crystal  space group  functional  result
Y2Cd14Ga3  #166  GGA-PBEsol  bulk modulus 66 GPa
HgAs2  #33  r²SCAN  magnetic moment 0.0 μB per atom
BiMgSeI3  #156  HSE  calculated least direct gap 2.34 eV
MgSnP2  P-4m2  HSE  calculated band gap 1.4 eV
La2Pd3Si5  Ibam  r²SCAN  bulk modulus 126 GPa
Zr7TaN8  #225  PBEsol with the coupling to phonons  Sommerfeld coefficient γ 23.16 mJ/(mol K²)
ScRu2Sb  #225  GGA-PBEsol  magnetic moment 0.0 μB per atom
BaMo3Te3  #176  r2SCAN+rVV10  bulk modulus 56 GPa